Simulation summary

[DFT-HSE06] K2Cu3Se4O12 (P-1): calculated energy gap between occupied and unoccupied states = 3.264 eV, largest local spin magnetic moment μ_spin = 0.784 μ_B
[DFT-PBEsol] ScPd5In2 (I4/mmm), neutral Sc vacancy, 32-atom cell: DOS within ~0.4 eV of E_F = 0.424 states/eV per atom